Calculations on BaMgCu in P4/nmm with vdW-DF-C09 yield a density of states within about 0.2 eV of the Fermi level of 0.741 states/eV per atom.
With PBEsol, we obtain for the (010) surface of SrAuSbSe3 in P21/m (4.0 Å film) (remark: doubtful) a density of states within about 0.2 eV of the Fermi level of 0.196 states/eV per atom.
In experiments on InAs (phase not stated), the electron mass is 0.024 m_e (110 K, band-edge, magnetophonon resonance). Calculations on wurtzite indium monoarsenide with HSE06 yield a mean electron mass of 0.02 m_e.
Calculations on TaNbRu₂ in P4/mmm with MACE-MPA-0 (machine-learned potential) yield an energy of mixing from TaRu and NbRu in the P4/mmm structure of -8.431 meV/atom.
With rMS-RPBEl, we obtain for the (110) surface of Ti3Fe2Ga in P4/mmm (4.1 Å film) (remark: doubtful: it includes the strain energy of another functional's geometry) a surface energy of 2.08 J/m2.
Calculations on the (100) surface of Li2RaSiS4 in I-42m (16.5 Å film) with HSE06 yield an electron affinity of 2.81 eV.
Calculations on Sc3NiCu2 in Cmmm with r2SCAN yield a lattice constant a of 4.535 Å, a lattice constant b of 13.56 Å, a lattice constant c of 3.216 Å, a density of 5.383 g/cm³, a mean distance to the nearest neighbour of 2.750 Å and a shortest distance between two atoms of 2.730 Å.
With r2SCAN+rVV10, we obtain for LiYCu₂P₂ in P3̄m1 a calculated band gap of 0.00 eV.
Calculations on a neutral Ti-on-Sr antisite (site 1 of 2) in Sr3Ti2SnO9 in P-3m1 (30-atom cell) with vdW-DF-cx+U+SOC yield a net spin moment of the cell of 1.998 μB, a largest spin moment on one atom of 1.703 μB and a largest orbital moment on one atom, in size of 0.039 μB.
With r2SCAN+SOC, we obtain for a Ga_Al center in TiTaAl₂ in P4/mmm (1-in-16 replacement) a substitution energy of 0.02 eV.
With HSE06, we obtain for Ti₉In₂Pd₁₆ in C2/m (distant pair) (remark: doubtful: it includes the strain energy of another functional's geometry) an interaction energy of the pair (negative for attraction) of 0.176 eV.
With r2SCAN, we obtain for a SrMnTeO₆(112̄0) slab in P312 (10.2 Å thin film) a largest spin moment on one atom of 2.615 μB.
Calculations on a neutral V_Nb center (13-fold site) in Nb₆FeSn₂ in P31m (cell size N_atoms = 27) with r2SCAN yield a mean outward shift of the defect site's first shell of neighbours of -0.049 Å and a largest shift of a host atom of 0.173 Å.
Calculations on Cr substituting for Fe in Li2FeBr4 in Cmmm (1 in 4) with r2SCAN+rVV10 yield a substitution energy of -0.67 eV.
Calculations on Ge₃Bi₁₀Se₂Te₂₁ in P3 (small pair separation) with HSE06 yield a calculated widest gap near the Fermi level of 0.606 eV and a calculated gap between filled and empty levels of 0.606 eV.
Calculations on Au₃Ag₂CuIn₂ in Cm with r2SCAN yield a lowest optical phonon at the zone centre (negative if imaginary) of 22.08 cm⁻¹.
Calculations on an Al₂Cu(010) slab in P2₁/m (9.7 Å thin film) with r2SCAN yield a surface energy of 1.06 J/m2.
Calculations on a CsClF₂(100) slab in C2/m (12.5 Å thin film) with TPSS (remark: doubtful: it includes the strain energy of another functional's geometry) yield a surface energy of 0.06 J/m2.
With SG4, we obtain for a 2D sheet of InGeTe₃ in P3̄1m (4L) an ionization energy of 5.07 eV.
Calculations on Mg4ZnCd3Te8 in C2 with M05 yield a calculated band gap of 3.52 eV.
Calculations on GaAlSb₂ in Cm with SevenNet-0 (machine-learned potential) yield a volume of 30.2 Å³/atom.
With HSE12s, we obtain for a (100) surface slab of Mn₅Ge (ca. 7 Å thick, outermost manganese exchanged for copper) a net moment of 2.02 μB/atom.
With PBEsol, we obtain for a Sb_Ge center in Ta₆AlGe in Pm3̄ (1-in-4 replacement) a density of states within about 0.4 eV of the Fermi level of 1.027 states/eV per atom.
Calculations on a Fe_Si center in Hf₅Si₃ in P6₃/mcm (dopant: Fe, 5.56%) with PBEsol yield a density of states within about 0.4 eV of the Fermi level of 0.569 states/eV per atom, a spin polarisation near the Fermi level of -1.44 %, a net spin moment of the cell of 0.984 μB and a largest spin moment on one atom of 0.881 μB.
Calculations on a Sr₂RuH₆(110) slab in Fm3̄m (10.6 Å thin film) with PET-OMAD-S (machine-learned potential) yield a surface energy of 0.66 J/m2.
With vdW-DF3-opt2, we obtain for Ru substituting for Mo in γ-MoC in P-6m2 (1 in 18) a density of states within about 0.4 eV of the Fermi level of 0.215 states/eV per atom.
With rMS-RPBEl, we obtain for a 2D sheet of VSiTe in P4/nmm (thickness 1 layer) a work function of 4.36 eV.
With BLYP, we obtain for an Ag_Sr center (next to 1 Br, 2 Cl and 3 P) in Sr₄P₂ClBr in P2/m (1-in-16 replacement) a net spin moment of the cell of 0.982 μB and a largest spin moment on one atom of 0.188 μB.
With SevenNet-0 (machine-learned potential), we obtain for a lanthanum cobalt manganese oxide(112̄0) slab in R3̄ (8.2 Å thin film) a surface energy of 0.79 J/m2.
Calculations on a CsVCl₆(110) slab in F4̄3m (17.7 Å thin film) with HISS (remark: doubtful: it includes the strain energy of another functional's geometry) yield a surface energy of 0.04 J/m2.
Calculations on a Li_Ag center in silver aluminum disulfide in P3m1 (1-in-9 replacement) with HSE06 yield a lattice constant a of 3.520 Å, a lattice constant c of 6.822 Å, a mean distance from the doped site to its 4 nearest neighbours of 2.535 Å and a change in volume per atom of -0.450 %.
With PBEsol, we obtain for Pb4CdS5 in Immm an energy of formation of -0.55 eV/atom.